Simulation summary

When the ligand transfer F* + NbCl5 → Cl* + NbFCl4, which hands Cl to a top Hf atom (originally bonded to 5 F and 3 O) on fluorinated (-111) facet of m-HfO2 carrying 18.3 F per square nanometre (1.31 nm² surface cell) is calculated with rev-vdW-DF2//r²SCAN+rVV10 (remark: r2SCAN+rVV10 missed its lab check on barriers; a higher saddle may lie on the way; the product has a lower form; the starting site has a lower form; the surface is metastable, as it has a lower form), the overall activation energy with desorption included, taken as the largest climb from any state to a later one is 1.17 eV.
When a free pair of neutral chlorine and iodine atoms (lowest state identified, atoms colliding head-on, vs. initial relative kinetic energy) is calculated with scalar-relativistic r²SCAN (remark: not checked against measurements), the minimum approach distance at an energy of 1 eV is 1.863 Å, the minimum approach distance at an energy of 3 eV is 1.784 Å, the minimum approach distance at an energy of 10 eV is 1.623 Å, the minimum approach distance at an energy of 30 eV is 1.413 Å, the minimum approach distance at an energy of 100 eV is 1.129 Å and the minimum approach distance at an energy of 300 eV is 0.846 Å.
When gaseous PtF6 (name: platinum hexafluoride) is calculated with ωB97X-D3(BJ), the shortest Pt–F bond length (central atom to ligand) is 1.824 Å, the longest Pt–F distance from the central atom to a ligand is 1.853 Å, the smallest fluorine–platinum–fluorine angle is 90 degrees and the maximum F-Pt-F angle is 180 degrees.
When a Zn atom (bonded to 4 O; 3.42 Å from the defect) at interstitial H (charge +1; as a hydroxyl; nearest metals In at 2.6 Å, In at 2.7 Å, Ga at 3.0 Å, Ga at 3.0 Å and Zn at 3.4 Å) in amorphous InGaZnO4 is calculated with LAK on r²SCAN geometries (remark: such values missed their lab check; a learned potential made the glass), the ⁶⁷Zn quadrupolar coupling constant C_Q is 25.2 MHz.
When Sn-substituted ZrO2 (monoclinic, P21/c) with a Sn cation fraction of 3.12% (zero stress, one Zr31SnO64 special quasirandom structure (SQS)) is calculated with r²SCAN+rVV10, the mean BEC of Sn is 4.61 e, the mean BEC of Zr is 5.30 e and the mean BEC of O is -2.64 e.
We ran scalar-relativistic ωB97M-V on a free pair of neutral calcium and copper atoms (lowest state identified, atoms colliding head-on, vs. initial relative kinetic energy) (remark: not checked against measurements) and found that its minimum approach distance at an energy of 1 eV is 1.922 Å, its minimum approach distance at an energy of 3 eV is 1.733 Å, its minimum approach distance at an energy of 10 eV is 1.454 Å, its minimum approach distance at an energy of 30 eV is 1.200 Å, its minimum approach distance at an energy of 100 eV is 0.931 Å and its minimum approach distance at an energy of 300 eV is 0.707 Å.
When the Mg_Hf-Va_O complex in ordered Hf0.5Zr0.5O2 [Pc] (polar orthorhombic phase, Hf and Zr in alternate (001) planes, charge -2, on the O site with 2 Hf at 2.13 to 2.25 Å and 2 Zr at 2.13 to 2.26 Å, atom: Hf with 6 O at 2.06 to 2.21 Å, 2.1 Å from the defect) is calculated with PBEsol ΔSCF on r²SCAN geometries (remark: such values missed their lab check, which had only other elements; the frozen core may make Hf's shifts 10 to 20% too large), the Hf 4f core-level binding energy shift from the defect-free crystal is -1.05 eV.
We ran ωB97M-V//r²SCAN+rVV10 on the reaction ZnH* + F* → Zn vacancy + ZnHF(g) at a top Zn atom (originally bonded to 5 F) on ZnF2(110) (1.65 nm² cell) (remark: not checked against measurements; a state may be metastable) and found that its energy cost of releasing the etch product from the surface into the gas phase is 2.70 eV.
When P_In in InN (charge state +2, free-carrier scattering neglected, defect concentration 1 × 10²⁰ cm⁻³, T = 300 K, RTA) is calculated with PBEsol (partly with r²SCAN force constants) + T-matrix and Boltzmann transport (remark: the same calculation in r2SCAN missed its lab check on dopants that give free carriers; the defect's scattering is probably a little low; the host's gap nearly or wholly closes in this functional), the phonon frequency at 50% cumulative lattice thermal conductivity is 1.5 THz and the phonon mean free path ℓ at which the normalised accumulated κ is 50% is 460 nm.
When the reaction O(surface) + Br2(g) → 2 Br(surface) + 1/2 O2(g) on initially bare wurtzite ZnO(10-10), after replacing 0.7 O per nm² by 2 Br each (1.34 nm² cell) is calculated with RPBE//r²SCAN+rVV10 (remark: not checked against measurements), the average reaction energy from zero to this coverage is -0.67 eV.
We ran CCSD(T)//ωB97X-D3(BJ) on the gas-phase ion-pair formation e⁻ + SiMeEt → SiMe⁺ + C2H5⁻ + e⁻ (remark: not checked against measurements) and found that its thermodynamic threshold (T = 0 K) is 10.22 eV.
We ran r²SCAN+rVV10 on rescaled r²SCAN geometries on interstitial O diffusion in TiSi2 [Cmcm] (remark: not checked against measurements; reaching this path from the most stable site may cost more) and found that its activation energy for migration in the (010) plane neglecting zero-point energy is 0.76 eV and its ZPE-corrected (010) in-plane migration barrier (ZPE from r2SCAN) is 0.74 eV.
We ran r²SCAN on interstitial O at the Σ9 (221)[1-10] symmetric tilt grain boundary in CsCl-type RuAl (most stable interstitial site, one solute atom per 0.80 nm²) (remark: not checked against measurements) and found that its energy of the segregated solute minus that of the solute at an interstitial site in bulk RuAl is -1.29 eV.
When Pt_Si in zinc-blende Si0.5Ge0.5 (ordered alloy, lowest-energy configuration for each charge state) is calculated with HSE06 (remark: not checked against measurements), the algebraically smallest eigenvalue of Pij, the elastic dipole tensor, in the +1 charge state with EF at the valence-band edge (positive if the crystal expands) is -2.4 eV, the P2 (principal elastic dipole components ordered P1 ≤ P2 ≤ P3, positive = expansive), q = +1, EF = E_VBM is -1.6 eV and the largest principal elastic dipole component, q = +1, Fermi level referenced to and set at the VBM (positive sign for lattice dilation) is 6.2 eV.
We ran HSE06-D3(BJ)//r²SCAN+rVV10 on the reaction H(g) + CH3* → CH4(g) (abstraction by a radical) at a surface C atom on H-terminated 4H-SiC(000-1) (except at the reaction site) (H* on a neighboring C, 0.98 nm² periodic cell) (remark: not checked against measurements) and found that its energy change on reactant adsorption (adsorbed minus separated) is -0.01 eV, its overall reaction energy ΔE (isolated reactants → isolated products) is -0.86 eV, its reaction energy from isolated reactants to adsorbed products (before desorption) is -1.04 eV and its E_des of the gas-phase product is 0.18 eV.
When NiSi (MnP-type) (101) twin GB with C interstitials (solute coverage of 0.99 nm⁻²) is calculated with LAK + Landauer transport (remark: the same calculation in r2SCAN missed its lab check on pure metals' clean boundaries; a lower structure may exist; may not be converged), the ΔRA relative to the clean boundary is -0.36 fΩ m², the ASR (area-specific resistance) is 1.39 fΩ m², the mean electron reflectivity is 46.2 % and the area-normalized Landauer conductance is 0.3322 ×10¹⁵ S/m².